Computed values

rev-vdW-DF2 predicts that the reaction Ta(CH3O)2(NH2)* → Ta(CH3O)2* + NH2* on N-terminated ε-TaN(10-11) has a Ta-N bond length in the transition state (breaking bond) of 3.42 Å, a modulus of the imaginary harmonic frequency of the transition structure on a rigid slab of 131 cm-1, a net atomic Bader charges summed over the adsorbate in the transition state of -0.01 e and a ZPE correction to Ea,fwd of -0.07 eV.